crystal  case  theory  remark  calculated mean position of the majority-spin Ge p level in the band gap with respect to the valence band top [eV]  calculated lower edge of the majority-spin Ge p in-gap level relative to the valence band maximum [eV]  calculated highest energy of the majority-spin Ge p-like gap state above the top of the valence band [eV]  occupancy of the majority-spin Ge p level in the band gap [%]  Ge character of the majority-spin Ge p level in the band gap [%]
BN in the cubic F-43m structure with 3.12% of the N atoms replaced by Ge (2.7×10²¹ cm⁻³)  periodic array of neutral dopants, at the undoped r2SCAN lattice, site symmetry 3m, no spin-orbit coupling  TASK on r²SCAN geometries  not checked against measurements; another form is close in energy, and other methods may prefer it  1.95  1.53  2.25  100  34